Calculated properties

Sr2AuIn (P4/mmm) by DFT (r2SCAN) -> bulk modulus 36 GPa
Li2PbCuF8 (Cmmm) by DFT (r2SCAN) -> electron effective mass 1.30 m_e
U2Co3BeSi4 (P-4m2) by DFT (r2SCAN) -> electrons per atom (filled shells, Si 3p) 2.7, band centre from the Fermi level (filled shells, Si 3p) -3.60 eV
Ag2PbNiCl8 (No. 10) by r²SCAN+U+rVV10 -> nearest neighbours (Ni–Cl) 2.39 Å, nearest neighbours (Ag–Cl) 2.53 Å, nearest neighbours (Pb–Cl) 2.72 Å